According to PBEsol on HSE06 geometries, Ca on Zr's site next to interstitial H in monoclinic ZrO2 (P21/c) (charge 0, spin 1/2, about C1 symmetry, nucleus: Zr with 7 O at 2.09 to 2.17 Å, 2.09 Å from the atom with the most spin) (remark: this charge is never the stable one; the isotropic part lacks core polarization) has an axial ⁹¹Zr hyperfine coupling b (A∥ = a + 2b) of -0.51 MHz.